crystal; symmetry; theory; result
Mn5Rh7Te2; No. 166; DFT-PBE; "anisotropy field in PBE 2.3 T; magnetic hardness κ in PBE 0.93; bound on the energy product in PBE 351 kJ/m³; magnetisation μ0M in PBE 1.33 T"
ZrHgGeTe; No. 129; DFT-r2SCAN; "shear modulus 24 GPa; Young's modulus 57 GPa"